r2SCAN+rVV10//rev-vdW-DF2 predicts that the CN adlayer on the Al-terminated RuAl(100) surface (surface cell area 1.07 nm²) (remark: not checked against measurements; the surface itself rearranges; may be far too high, as forms that rebuild the surface were set aside) has a ΔE_f per adsorbate at θ = 10.2 nm⁻² (ref. CH₄(g), NH₃(g), H₂(g)) of 2.77 eV. r2SCAN gives Rh (fcc) sigma-7 (321)[1̄11] symmetric tilt grain boundary with B solute (1 solute atom per 0.81 nm²) (remark: not checked against measurements; the host has moments that may be an artifact) an E_seg^FS (interstitial site in bulk Rh → most stable site on either fracture surface, negative = bound) of -0.93 eV. r2SCAN gives a Zn atom (bonded to 4 O; 2.67 Å from the defect) at interstitial H (charge -1; as a hydroxyl; nearest metals In at 2.6 Å, In at 2.6 Å, Zn at 2.7 Å, In at 2.7 Å and In at 2.9 Å) in a-InZnO (In:Zn = 1:1) (remark: such values missed their lab check; a learned potential made the glass; it may ionize in a larger cell; metals trap two of the electrons, and in HSE06 such forms are almost never as stable as charge +1) a ⁶⁷Zn quadrupole coupling C_Q (eQV_zz/h) of 23.6 MHz and an EFG asymmetry parameter η of 0.32. LDA on r2SCAN geometries gives slip along [010] on the (001) plane of Ga₂O₃ (C2/m) (0.72 Å separation of the atomic planes across the slip cut, lattice constants a > c > b) (remark: not checked against measurements) a γ_us (normal and lateral relaxation) of 605 mJ/m². PBEsol gives wurtzite AlN with Zn on 8.33% of the cation sites and Si on 8.33% of the cation sites ((0001) film at -2% biaxial strain, one quasi-random Al40Zn4Si4N48 cell, single domain) (remark: not checked against measurements) an elastic stiffness coefficient c11 (Voigt notation) of 403 GPa, an elastic stiffness coefficient c12 (Voigt notation) of 163 GPa, an elastic stiffness coefficient c13 (Voigt notation) of 111 GPa, an elastic stiffness coefficient c33 (Voigt notation) of 407 GPa and an elastic stiffness coefficient c44 (Voigt notation) of 98 GPa. r2SCAN-D4//ωB97X-D3(BJ) gives the reaction of GaF₃ with HI to form GaF₂I and HF in the gas phase a molar reaction enthalpy Δ_rH at T = 298 K of -47.7 kJ/mol. r2SCAN-D4//ωB97X-D3(BJ) predicts that the dissociative attachment of a free electron to ReOCl₃ (gas phase, products ReCl₃⁻ and O) (remark: not checked against measurements; a ground state's spin is unsure) has a reaction threshold energy from thermochemistry at 0 K of 4.35 eV. r2SCAN gives an unsupported Ø 1.27 nm nanowire with [111] axial orientation, made of Cu (Fm3̄m) (69 atoms per period) a mean relative bond-length change Δd/d_0 on relaxing the ideal bulk-truncated structure of -1.0 % and a maximum wire width measured from nucleus to nucleus of 11.6 angstrom. LDA predicts that a bilayer of α-In2Se3-type In2S3 (fourfold side down) on α-In2Se3-type In2S3 (fourfold side up) sliding from AcBbA BcCaB to AcBbA CaAbC stacking (anion positions in capital letters, lowest atomic plane first) (remark: not checked against measurements; a layer's own planes slip at some shifts, so it may keep its form only by symmetry) has a lattice parameter fixed to that of the isolated monolayer of 3.824 angstrom, an electrostatic potential step change (top − bottom, in vacuum) of -18.4 mV, a switchable P_2D (half the absolute change in vertical dipole per area) of 0.082 pC/m and a peak shear stress between the layers of 371 MPa. transition-state theory on rev-vdW-DF2//r2SCAN+rVV10 predicts that the reaction C (adatom) + Si (top layer) → C (top layer) + Si (adatom) (an adatom's exchange into the top layer) on clean Si(001)-2×1, strained by −1.5% in its plane (2.29 nm² cell) (remark: not checked against measurements) has a log10 k (k in s⁻¹) at 400 °C of 6.2, a log10 k (k in s⁻¹) at 600 °C of 7.8, a log10 k (k in s⁻¹) at 800 °C of 8.8 and a log10 k (k in s⁻¹) at 1000 °C of 9.5. rev-vdW-DF2 gives substitutional Si at the Pt site 4.0 Å below the surface of Si-terminated PtSi(011) (lattice parameters b < a < c) (remark: this method missed its lab check on pure metals) an E_sub (Si replacing Pt, solid Si and Pt as references) of 2.74 eV. HSE06 gives a Sb-on-In substitution (SbIn) in wurtzite InN (P6₃mc) (remark: a further charge may be stable; this method missed its lab check) a max. stable charge state q of 2 e and a lowest stable defect charge state of 0.00 e. rev-vdW-DF2 predicts that the reaction cyclo[CH2CH2CH2CH2CH2]* → cyclo[CH2CH2CH2CH2CH]* + H* on N/Ti-terminated TiN(100) has a C–H distance in the transition state, breaking bond of 1.64 angstrom, a ν‡ (magnitude of the imaginary frequency, fixed slab) of 149 cm-1, a net Bader charge on the adsorbate in the activated complex of -0.14 e and a ΔE_ZPE‡ for the forward reaction of -0.12 eV. HSE06-D3(BJ)//r2SCAN+rVV10 gives the reaction O-H* + Ru(EtCp)2 → O-Ru(EtCp)* + EtCpH (Ru(EtCp)2 = bis(ethylcyclopentadienyl)ruthenium) at a full inhibitor layer of butylphosphonic acid (bound by BuPO3H2 + OH* → PC4H10O3* + H2O; 1.4 per nm²) on amorphous WO₃ with 4.1 × 10¹⁴ OH/cm² (model of W native oxide) (1.46 nm² supercell) (remark: not checked against measurements; one patch of a glass that a learned potential made) a ΔE_r for forming the adsorbed products from the non-interacting reactants of 0.35 eV. rev-vdW-DF2//r2SCAN+rVV10 predicts that the reaction SiH4(g) + H* → SiH3* + H2(g) (exchange with a surface group; the molecule's Si atom gives one of its own H atoms to the leaving group, and takes the surface's) at a surface Ge atom on H-covered Ge(110) (1.36 nm² cell) (remark: not checked against measurements; a lower path may exist) has a transition-state energy relative to the adsorbed state of 2.22 eV, an energy of the transition state above the separated reactants of 2.09 eV, a backward barrier from the adsorbed products of 2.38 eV and an effective energy barrier including the desorption step (largest climb from any state to any later state) of 2.22 eV. optB88-vdW//rev-vdW-DF2 predicts that Ru(cymene)(chd) adsorbed on Ru(0001) precovered with 0.6 cymene per nm² (1.59 nm² cell, chd: 1,3-cyclohexadiene, cymene: p-cymene) (remark: the same calculation in rev-vdW-DF2 missed its lab check on clean surfaces) has an adsorbate binding energy (negative = attractive) of -1.52 eV and a ΔE_ads relative to the clean surface (positive = weaker adsorption) of 0.24 eV. transition-state theory on r2SCAN+rVV10 gives the reaction Hf(NEtMe)4 → HfC12H32N4(H)* (in which the surface's O-H bond parts, with what it took from the surface in brackets; Hf(NEtMe)4 = tetrakis(ethylmethylamido)hafnium) at a full inhibitor layer of aniline (bound by aniline + OH* → C6H6N* + H2O; 4.2 per nm²) on amorphous HfO₂ with 6.7 OH per 100 Å² of surface (10 Pa gas pressure, 1.19 nm² cell) (remark: not checked against measurements; a product has no bond to the surface, and might desorb; a surface atom is drawn up, over an unknown barrier; an unconfirmed saddle; crowded by its periodic images; one patch of a glass that a learned potential made; the product can fall back, so it assumes a further step that takes 1 s; with estimated vibrations) a log10 of the net turnover frequency in s⁻¹ at 150 °C, neglecting competing reactions of -31.4, a log10 of the net turnover frequency in s⁻¹ at 250 °C, neglecting competing reactions of -29.3 and a log10 of the net turnover frequency in s⁻¹ at 350 °C, neglecting competing reactions of -27.8. transition-state theory on CCSD(T)//PBE0-D3(BJ) predicts that the gas-phase reaction B(OiPr)3 + H2S → B(OiPr)2(SH) + iPrOH (remark: not checked against measurements; the barrier from the reactants' complex may be much higher) has a lg(k′/s⁻¹) at 200 °C and 100 Pa coreactant partial pressure, pseudo-first-order of -11.2, a lg(k′/s⁻¹) at 300 °C and 100 Pa coreactant partial pressure, pseudo-first-order of -8.8 and a lg(k′/s⁻¹) at 400 °C and 100 Pa coreactant partial pressure, pseudo-first-order of -7.2. r2SCAN+rVV10 gives an N dangling bond (backed by two Si and one Ga) near the interface of Si3N4 on the polar faces of GaN (1.5 Å into the amorphous Si3N4 from interface 1, the Ga face, (0001), of GaN against Si3N4, total charge 0, reaction: N• + H2 → N-H + H) (remark: one path at one site in one model; the released atom ends up bonded, not free; not checked against measurements) a barrier height for the reverse reaction of 1.84 eV. RPBE//rev-vdW-DF2 predicts that the reaction Ta((CH3)3CN)(N(CH3)2)N* → Ta((CH3)3CN)(N(CH3)2)* + N* on N-terminated ε-TaN(10-11) has a barrier height from the adsorbed reactant to the transition state of 0.97 eV. HSE06 (partly with r2SCAN force constants) + T-matrix and Boltzmann transport gives interstitial Li in C (Fd-3m) (charge +1, no free-carrier scattering, 1e20 defects/cm³) (remark: the same calculation in r2SCAN missed its lab check on dopants that give free carriers; from a small supercell, whose images affect the defect strongly) an average phonon-defect scattering rate at 4 THz of 0.041 ns⁻¹, an average phonon-defect scattering rate at 6 THz of 0.21 ns⁻¹, an average phonon-defect scattering rate at 8 THz of 0.72 ns⁻¹, an average phonon-defect scattering rate at 12 THz of 4.7 ns⁻¹, an average phonon-defect scattering rate at 16 THz of 23 ns⁻¹ and an average phonon-defect scattering rate at 24 THz of 75 ns⁻¹. HSE06 + transition-state theory with a kT/h prefactor predicts that a regular Zn-O bond near the interface of amorphous HfO2 on amorphous InGa3Zn2O8 (0.3 Å into the amorphous HfO2 from interface 1, total charge 0, reaction: Zn-O + H2O → Zn-OH + H-O) (remark: one path at one site in one model; an end point may not be fully relaxed; not checked against measurements) has a log10(k_forward [s⁻¹]), ZPE included, at 125 °C of -1.2 and a log10(k_forward [s⁻¹]), ZPE included, at 400 °C of 4.8. r2SCAN+rVV10 gives a surface N atom (bonded to H and Si, and to Ge of the adsorbate; accepting an H bond from N; 0.1 Å below the adsorbate-free surface's top heavy atom) beside intact adsorbed GeCl4 on β-Si₃N₄(0001) slab terminated by 6.0 NH₂ and 6.0 NH per square nanometer of surface (coverage = 0.67/nm2) (remark: a bond of the surface opens) a d_N-H of 1.02 angstrom, a d_N-Si of 1.74 angstrom, a N–Ge bond length to the adsorbate of 1.85 angstrom and a H···A distance as acceptor A in N–H···A of 1.77 angstrom. RPBE//r2SCAN+rVV10 predicts that the removal of one surface atom as CoF3(g) on initially bare CoSi2(111), ending in a Si-Co-Si trilayer, after adsorbing 24.6 F per nm² (1.10 nm² surface cell) (remark: not checked against measurements; a rebuilt layer, which a real surface needn't reach; an upper bound) has a lowest-energy removal cost among the sites examined, any ligands taken off the surface of 5.93 eV.